First-principles data

DFT-r2SCAN gives Sc3AsSe3 (#214) a formation energy of -1.9 eV/atom. DFT-r2SCAN gives Ca3N22 (#65) a formation energy of -0.2 eV/atom. r²SCANh gives AgIn8Al7O24 (#187) a formation energy of -2.3 eV/atom. HSEsol gives Ge2SiO6 (#136) a formation energy of -2.2 eV/atom. DFT-r2SCAN gives CsRbSc4Hf6N12 (Pmma) a formation energy of -1.8 eV/atom. DFT-r2SCAN gives Ba4CuNiTi2O12 (C2/m) a formation energy of -2.6 eV/atom. r²SCAN+rVV10 gives Li12HgCd5S12 (#111) a formation energy of -1.2 eV/atom. DFT-r2SCAN predicts that BaSiO3 (R-3m) has a formation energy of -3.0 eV/atom. Experiment gives BaSiO3 (P212121) a formation enthalpy of -1618 kJ/mol (298 K). DFT-r2SCAN gives HfTa2N4 (#63) a formation energy of -1.4 eV/atom. r²SCAN+rVV10 predicts that Nb5Pb2Te2 (#65) has a formation energy of -0.1 eV/atom. r²SCAN+rVV10 gives Ba2PdS2F2 (#63) a formation energy of -2.6 eV/atom. DFT-r2SCAN gives ScTaN2 (#194) a formation energy of -1.9 eV/atom.